attack of aqueous F⁻, accompanied by NH4⁺, on SiO2 (modeled by the Si(OSiH3)3-OSiH3 cluster) with rupture of the Si–O bond, extra explicit H2O: 3, etchant: 1 mol/L, preassociated, mechanism: associative
functional: ωB97M-V/SMD//B3LYP-D4
remark: this method missed its lab check
Gibbs free energy barrier at 25 °C (largest rise from the reactants or any preceding minimum): 78.2 kJ/mol
log10 k (Eyring, per bond, k in s⁻¹, 25 °C, 1 M preassociated etchant): -0.9

polar o-HfO2 with 6.25% of the cations replaced by Sc and 1.56% of the O sites left vacant as compensation, film orientation (111), biaxial strain +2%, one Hf30Sc2O63 SQS, switching path: uniform, via tetragonal
functional: r2SCAN+rVV10
remark: not checked against measurements
ΔE_sw (switching barrier): 53.7 meV per formula unit
energy difference between the reversed and initial states at fixed dopant positions: 8.1 meV per formula unit
P_sp (half the switching charge along c): 45.2 μC cm⁻²
out-of-plane spontaneous polarization: 25.6 μC cm⁻²

p(2×2)-O on Ru(0001) at a quarter monolayer in hcp hollows, band of the symmetric C-H stretch of CH3 bonded to N (one mode per cell) at the reacting site after the step SiMe3(NMe2) → SiMe3* + NMe2*, lateral cell size 1.0 nm²
functional: rev-vdW-DF2
remark: the product may have lower forms
average interatomic distance in the bonds that stretch: 1.106 Å

alpha-As2Se3, Gd on the As site, occupying 4e with 3 Se neighbours at an average 2.42 Å
functional: r2SCAN+rVV10 with HSE06 band edges
remark: 4f levels left out
(2+/0) level relative to the valence band maximum: 0.34 eV
(2+/0) level's depth below the conduction band minimum: 1.66 eV

amorphous indium gallium zinc oxide with an atomic ratio of In:Ga:Zn = 1:1:2, O atom (bonded to 1 In, 1 Ga and 1 Zn; 2.93 Å from the defect) at interstitial H (charge -1; as H on metal; nearest metals Ga at 1.7 Å, Zn at 2.2 Å, In at 2.2 Å, Zn at 2.8 Å and In at 3.1 Å)
functional: LAK on r2SCAN geometries
remark: such values missed their lab check; a learned potential made the glass; usually not the lowest form at this charge
¹⁷O C_Q: 4.76 MHz

CHCNH2* on Co/Si-terminated CoSi2(110)
functional: rev-vdW-DF2
d_min(C–Si), adsorbate C to surface Si: 1.88 Å
d_min(C–Co), adsorbate C to surface Co: 2.07 Å
adsorbate C–H bond length: 1.10 Å
intra-adsorbate C–C bond length: 1.42 Å
adsorbate C–N bond length: 1.37 Å
adsorbate N–H bond length: 1.02 Å

Zn cluster with 5 atoms on θ-TaN(0001), the next N sites being fully occupied by NH, without surface reaction
functional: RPBE
remark: the same calculation in r2SCAN+rVV10 missed its lab check; a larger cell may hold a lower, longer shape; an idealized termination
energy difference between heaped or upright and flat-lying structures (former minus latter): 0.13 eV

originally adsorbate-free amorphous InGaZnO4 following oxygen-to-chlorine exchange (6.0 O removed per nm², 2 Cl added per O removed), removal of one surface atom as InCl3(g), lateral cell area of 1.16 nm²
functional: RPBE//r2SCAN+rVV10
remark: not checked against measurements; a rebuilt layer, which a real surface needn't reach; an upper bound; one patch of a glass that a learned potential made
ΔE_removal at the most favorable site found, with any ligands drawn from the surface: -0.27 eV

gaseous Mo(CO)5(SMe2), name: pentacarbonyl(dimethyl sulfide)molybdenum
functional: ωB97M-V without VV10//ωB97X-D3(BJ)
remark: not checked against measurements
mean static electronic polarisability: 25.5 Å^3

gaseous HfOBr, name: bromooxohafnium
functional: binary-encounter-Bethe (BEB) theory on G0W0 levels//ωB97X-D3(BJ)
remark: not checked against measurements
maximum total EI cross section: 10.9 Å²
electron energy at the peak of the ionisation cross section: 66 eV

Ni (Fm-3m), kink in the [011]-oriented step on the (100) surface, non-reconstructed (11 -2 1) vicinal model, 7.3 Å between kinks, 9.0 Å terraces
functional: GGA-PBEsol
remark: the same calculation in r2SCAN+rVV10 missed its lab check
mean thermal kink spacing x_0 (independent-kink estimate, 25 °C): 210 nm

NH3(ad) on a Mo(321) slab preloaded with 1.8 acac ligands per nm², 1.67 nm² cell, acac: acetylacetonate
functional: rev-vdW-DF2
remark: the layer has a lower arrangement that the search missed
d_min(N–Mo), adsorbate N to surface Mo: 2.29 Å
adsorbate N–H bond length: 1.03 Å

Ge(100)-(2×1), with one OH and one H on each dimer, and every OH on the same side of the row, etch step (*Ge)2(*GeH)Ge(OH) + HF(g) → (*Ge)(*GeH)GeF(OH) + *GeH (HF breaking the Ge-Ge back bond), at the Ge that starts bonded to O at 1.80, Ge at 2.44, Ge at 2.45 and Ge at 2.52 Å, whose 2.44 Å bond breaks, 1.28 nm² cell
functional: r2SCAN+rVV10
remark: this method missed its lab check on barriers
E_act (adsorbed reactants → TS): 1.84 eV
relative TS energy (separated reactants = 0): 1.01 eV
activation energy of the reverse reaction: 1.14 eV

bixbyite In2O3, interstitial Cu, defect charge of +1
functional: PBEsol (partly with r2SCAN force constants) + T-matrix
remark: not checked against measurements; the defect's scattering is probably a little low; a charged defect's resonance can depend on the cell's size; rough, as an atom is too loosely held to be harmonic
lowest phonon scattering resonance frequency (sharp or broad) from phase-shift analysis: 1.1 THz

bimolecular gas-phase exchange TiI4 + GeH4 → TiHI3 + GeH3I
functional: PBE0-D3(BJ)//ωB97X-D3(BJ)
remark: not checked against measurements
enthalpy barrier at 298 K with respect to the free reactants on the singlet potential energy surface: 111.6 kJ/mol

Ni3Si (Pm-3m), Sc diffusing by the vacancy mechanism, initial configuration Sc on Ni site plus V(Ni), ground-state pair has Sc shifted to the Si site
functional: optB86b-vdW on r2SCAN geometries
remark: not checked against measurements; the host rearranges differently round the pair and the lone vacancy
solute–vacancy binding energy (positive = attractive): 0.52 eV

bimolecular gas-phase exchange TaH2Cl3 + BH3 → TaH3Cl2 + BH2Cl
functional: PW6B95-D3(BJ)//ωB97X-D3(BJ)
remark: not checked against measurements
reaction enthalpy ΔH_r (298 K): 53.2 kJ/mol

NH2/NH-terminated a-Si3N4 (4.3 NH2 nm⁻², 4.3 NH nm⁻²), etch step (*N)3SiF + HF(g) + HF(g) → (*N)2SiF2 + *NH + HF(g) (HF breaking the Si-N back bond, with a second HF as the proton's relay), site: Si, initial bonds: F 1.61 Å, N 1.74 Å, N 1.74 Å, N 1.75 Å, bond broken: 1.74 Å, cell area: 1.16 nm²
functional: transition-state theory on RPBE//r2SCAN+rVV10
remark: r2SCAN+rVV10 missed its lab check on barriers; a barrierless path may exist; a higher saddle may lie on the way; a lower path may exist; a proton is already shared or passed in the adsorbed state; its edge-sharing tetrahedra may be unusually reactive; one patch of a glass that a learned potential made; one site of one small amorphous model; the surface is metastable, as it has a lower form
log10 of the forward rate constant (s⁻¹) at 25 °C, starting from the adsorbed reactant: -24.6
log10 of the forward rate constant (s⁻¹) at 250 °C, starting from the adsorbed reactant: -8.4
log10 of the forward rate constant (s⁻¹) at 600 °C, starting from the adsorbed reactant: 0.3

ZrCl4 on fluorinated MgO(111) exposing 13.1 bridging F per 100 Å², not dissociated, surface concentration 1.09E14 cm-2
functional: r2SCAN+rVV10
Q_Bader(adsorbate), net: 0.03 e
shift in the local vacuum level above the surface upon adsorption: 0.07 eV

O2Ti (I41/amd), anatase, [110] tension, other stress components zero
functional: r²SCAN
remark: past the first instability in r2SCAN
σ_true at 22.5% tensile strain: 37.0 GPa
σ_true at 25% tensile strain: 39.6 GPa
σ_true at 27.5% tensile strain: 41.9 GPa
σ_true at 30% tensile strain: 43.7 GPa
σ_true at 32.5% tensile strain: 45.1 GPa
σ_true at 35% tensile strain: 46.3 GPa

In2O3 (Ia-3) with F on 1.04% of the O sites (4.8×10²⁰ cm⁻³), periodic array of neutral dopants, at the undoped r2SCAN lattice, no spin-orbit coupling
functional: LAK on r2SCAN geometries
remark: not checked against measurements
E_F − E_C (rigid-band approximation, undoped host at the same electron concentration): 0.813 eV
g(E_F) of the undoped host in the rigid-band model at equal electron concentration: 1.1e+21 per eV per cm³

α-cristobalite SiO2(101) surface with 4.9 OCH3 groups per nm², etch step (*O)3Si(OCH3) + HF(g) + HF(g) → (*O)3SiF + CH3OH(g) + HF(g) (HF replacing OCH3, with a second HF as the proton's relay), periodic slab with a lateral area of 1.63 nm²
functional: transition-state theory on rev-vdW-DF2//r2SCAN+rVV10
remark: r2SCAN+rVV10 missed its lab check on barriers
log10 of the forward rate constant (s⁻¹) at 25 °C, starting from the adsorbed reactant: -4.4
log10 of the forward rate constant (s⁻¹) at 250 °C, starting from the adsorbed reactant: 2.0
log10 of the forward rate constant (s⁻¹) at 600 °C, starting from the adsorbed reactant: 5.3

reaction of B(NH2)2(NHB(NH2)2) with H2O in water to form B(NH2)3 and B(OH)(NH2)2, 1 M undissociated species in pure water, implicit solvent only
functional: PBE0-D3(BJ)/SMD//B3LYP-D4
remark: checked against only a few measurements
Gibbs free energy change for the reaction at 25 °C: -45.0 kJ/mol

reaction Ir(Cp)* → Ir(cyclo[CCHCHCHCH])* + H* on Ir(100)
functional: RPBE//rev-vdW-DF2
remark: this method puts whole depositions too far uphill; an adsorbate's ring lies on the surface, and has nearly left its metal
ΔE of reaction with adsorbates at infinite separation: 0.92 eV

indium gallium oxide (amorphous, 1 In per 5 Ga), O atom (bonded to 1 In and 2 Ga at 1.80 to 2.18 Å) (the highest in coupling of 3 such), defect-free, melt-quenched sample 4
functional: r²SCAN
remark: such values missed their lab check; a learned potential made the glass
¹⁷O C_Q: 5.31 MHz
EFG tensor asymmetry: 0.44

Si3Ge (P-4m2) with a substitutional Be concentration of 7.5×10²⁰/cm³ (6.25% of Ge lattice sites), ordered alloy phase, periodic dopants in the neutral charge state, undoped r2SCAN lattice vectors, spin-orbit effects omitted
functional: TASK on r2SCAN geometries
remark: the same calculation in HSE06 missed its lab check
optical (conductivity) effective mass of holes: 0.350 m_e
bare plasma energy: 2.44 eV

bare monoclinic ZrO2(-111), ordered monolayer of the thiol C11H25NS (R-SH → RS* + H*, R = 11-aminoundecyl, H* on a surface anion)
functional: rev-vdW-DF2
remark: not checked against measurements; a small difference, which magnifies errors; at one density or more, protons moved, so the layer isn't quite the equation's product
differential reaction energy per molecule from 2.25 to 4.51 molecules/nm² (negative = favorable): -1.7 eV

ZrN (Fm-3m), free-standing 2.98 nm thick (100) film, 13 atomic layers, 300 K, current along [011]
functional: PBEsol on rescaled r2SCAN geometries
remark: not checked against measurements
Sharvin conductance per width G_Sh/W at a Fermi-level offset of -0.2 eV: 37.3 G₀/nm
Sharvin conductance per width G_Sh/W at a Fermi-level offset of -0.1 eV: 38.7 G₀/nm
Sharvin conductance per width G_Sh/W at a Fermi-level offset of +0.1 eV: 40.2 G₀/nm
Sharvin conductance per width G_Sh/W at a Fermi-level offset of +0.2 eV: 41.6 G₀/nm

reaction RhCp(CO)2* → Rh(CO)2* + (Cp)* on Rh(211) precovered with 11.2 H per nm², simulation cell of 1.78 nm² in the surface plane
functional: RPBE//rev-vdW-DF2
remark: only an estimate, as no saddle converged; the clean surface's value is doubtful
E_TS(covered) − E_TS(clean), both relative to the gas phase: 1.69 eV

wurtzite GaN (P63mc), B on Ga's site next to Mn on Ga's site, charge -1, spin 5/2, about C1 symmetry, nucleus: B with 4 N at 1.58 to 1.70 Å, part of the defect, 3.13 Å from the atom with the most spin
functional: HSE
remark: in a test radical the isotropic part was over 25% off the all-electron value
A(¹¹B) principal value (smallest in magnitude): 1.00 MHz
intermediate-magnitude principal value of the ¹¹B hyperfine tensor: 1.12 MHz
¹¹B hyperfine tensor eigenvalue of largest magnitude: 3.48 MHz
core-polarization correction to the ¹¹B Fermi-contact hyperfine coupling: -0.06 MHz

SiH3CH3_ad on the Si termination of tetragonal WSi2(112) already bearing W adatoms at an areal density of 18.5 nm⁻², simulation cell of 1.24 nm² in the surface plane
functional: RPBE//rev-vdW-DF2
remark: the same calculation in rev-vdW-DF2 missed its lab check on clean surfaces; an adsorbed state may be short-lived; it may split as it lands; the layer is metastable; it binds differently on the clean surface
adsorption energy penalty vs. the clean surface (positive = weaker binding): -2.42 eV

Cl atom loss from gaseous VCl3(NiPr2) to form VCl2(NiPr2)
functional: ωB97M-V//ωB97X-D3(BJ)
remark: not checked against measurements
bond dissociation energy at 0 K: 3.09 eV